| crystal | space group | method | result |
|---|---|---|---|
| NaCu2O2 | Pnma | r²SCAN | separation of the two highest valence bands in the VBM spin channel 0.00 eV |
| Li3NiFe3O8 | R-3m | r2SCAN+U | separation of the two highest valence bands in the VBM spin channel 0.00 eV |
| K3AgNp2S6 | C2/m | r2SCAN+rVV10 | separation of the two highest valence bands in the VBM spin channel 0.00 eV |
| Sr3Cu2Fe2O5Se2 | I4/mmm | r²SCAN | separation of the two highest valence bands in the VBM spin channel 0.00 eV |
| BiMnPaO6 | P312 | r2SCAN+U | separation of the two highest valence bands in the VBM spin channel 0.46 eV |
| Ra2LaRuO6 | Fm-3m | r²SCAN | separation of the two highest valence bands in the VBM spin channel 0.23 eV |
| KPdCmO3 | C2/m | r²SCAN | separation of the two highest valence bands in the VBM spin channel 0.06 eV |
| Rb3K(O2)4 | I-42m | r²SCAN | separation of the two highest valence bands in the VBM spin channel 0.03 eV |
| Sr2MnAmO6 | Fm-3m | r2SCAN+U | separation of the two highest valence bands in the VBM spin channel 0.50 eV |
| RbMnCr2O8 | P-1 | r2SCAN+U | separation of the two highest valence bands in the VBM spin channel 0.75 eV |
| NaPb2PuBr8 | P-1 | r2SCAN+rVV10 | separation of the two highest valence bands in the VBM spin channel 0.15 eV; depth of the opposite-spin valence-band top below the VBM 0.96 eV |
| Tl3MnV2F9 | P-3m1 | r2SCAN+U | separation of the two highest valence bands in the VBM spin channel 0.00 eV; depth of the opposite-spin valence-band top below the VBM 0.00 eV |
| K2Tl2MnO6 | C2/m | r²SCAN | separation of the two highest valence bands in the VBM spin channel 0.00 eV |
| TlCu5V3O13 | P-1 | r²SCAN | separation of the two highest valence bands in the VBM spin channel 0.01 eV |
| C30H40CoN6 | P-1 | r2SCAN+rVV10 | separation of the two highest valence bands in the VBM spin channel 0.09 eV; depth of the opposite-spin valence-band top below the VBM 0.34 eV |
| K2MnSe2S | P-1 | r2SCAN+rVV10 | separation of the two highest valence bands in the VBM spin channel 0.01 eV |
| Fe2SiO4 | Pnma | r2SCAN+U | separation of the two highest valence bands in the VBM spin channel 0.00 eV |
| Na2LiCeF8 | P2/m | r²SCAN | separation of the two highest valence bands in the VBM spin channel 0.00 eV |
| Cs2NbI4F2 | I4/mmm | r2SCAN+rVV10 | separation of the two highest valence bands in the VBM spin channel 0.74 eV |
| SrV(AsO4)2 | C2/m | r2SCAN+U | separation of the two highest valence bands in the VBM spin channel 0.71 eV |
| CeCr(AsO4)2 | P-3 | r2SCAN+U | separation of the two highest valence bands in the VBM spin channel 0.76 eV; depth of the opposite-spin valence-band top below the VBM 1.58 eV |
| FeAsO2Cl | P21/m | r2SCAN+U | separation of the two highest valence bands in the VBM spin channel 0.36 eV |
| RbCeZn2Cl8 | R-3 | r2SCAN+U | separation of the two highest valence bands in the VBM spin channel 0.86 eV; depth of the opposite-spin valence-band top below the VBM 0.86 eV |
| KGdMnS3 | Cmcm | r2SCAN+rVV10 | separation of the two highest valence bands in the VBM spin channel 0.00 eV |
| KSr2RuO5 | Immm | r²SCAN | separation of the two highest valence bands in the VBM spin channel 0.00 eV |
| InPuO4 | Cmmm | r²SCAN | separation of the two highest valence bands in the VBM spin channel 0.74 eV |
| Fr3NpF6 | C2/m | r²SCAN | separation of the two highest valence bands in the VBM spin channel 0.18 eV |
| GaCmO3 | Pnma | r²SCAN | separation of the two highest valence bands in the VBM spin channel 0.00 eV |
| Rb2YNpTe4 | P2/m | r2SCAN+rVV10 | separation of the two highest valence bands in the VBM spin channel 0.00 eV |
| MnPtO4 | I41md | r2SCAN+U | separation of the two highest valence bands in the VBM spin channel 0.08 eV |
| YbBi2O4I | P4/mmm | r²SCAN | separation of the two highest valence bands in the VBM spin channel 0.15 eV |
| Rb2MnH5 | P4/mmm | r²SCAN | separation of the two highest valence bands in the VBM spin channel 2.86 eV |